DFT results

When the gas-phase dissociative electron attachment e⁻ + VF → V⁻ + F is calculated with r2SCAN-D4//ωB97X-D3(BJ) (remark: not checked against measurements), the thermochemical threshold energy at 0 K is 5.32 eV.

We ran PBE0-D3(BJ)//ωB97X-D3(BJ) on the gas-phase ion-pair formation e⁻ + Ru(chd)(CO)3 → Ru(CO)3⁻ + chd⁺ + e⁻ (chd: 1,3-cyclohexadiene) (remark: not checked against measurements) and found that its thermochemical threshold energy at 0 K is 8.76 eV.

We ran ωB97M-V//ωB97X-D3(BJ) on the gas-phase dissociative electron attachment e⁻ + InMe2(OAc) → InMe(OAc)⁻ + CH3 (remark: not checked against measurements) and found that its thermochemical threshold energy at 0 K is 1.03 eV.

When the gas-phase dissociative ionization e⁻ + CH2CN → CN⁺ + CH2 + 2 e⁻ (parent molecule: cyanomethyl radical) is calculated with r2SCAN-D4//ωB97X-D3(BJ) (remark: not checked against measurements), the thermochemical threshold energy at 0 K is 19.81 eV.